DFT results

Sb4SeTe5, neutral Sb vacancy (next to 2 Se and 4 Te) in a sheet, 20-atom cell, from the pure elements
functional: PET-OMAD-S (machine-learned potential)
formation enthalpy: 1.28 eV